PBEsol predicts that Y₂NbVSe₈ (#82) (remark: doubtful: the cell and its end members may not have kept one structure) has an energy of mixing from YVSe4 and YNbSe4 in the I41/a structure of 3.294 meV/atom.